Sc2CuAl9 in P4/mmm by DFT (r2SCAN) => D(E_F) 0.33 per eV per atom
Rh2InGa2 in P4/mbm by DFT (r2SCAN) => D(E_F) 0.26 per eV per atom
Hf4VIn3 in P4/mmm by DFT (r2SCAN) => D(E_F) 0.75 per eV per atom
Ti3Rh6Al in P21/m by DFT (r2SCAN) => D(E_F) 0.55 per eV per atom
La2Pd2Sn in P4/mbm by DFT (r2SCAN) => D(E_F) 0.52 per eV per atom
Ir2CoGa in Fm-3m by DFT (r2SCAN) => D(E_F) 1.08 per eV per atom
Zr3Ni6Si5 in Pmmn by DFT (r2SCAN) => D(E_F) 0.47 per eV per atom
V3Te4Se2 in C2/m by r²SCAN+rVV10 => D(E_F) 0.35 per eV per atom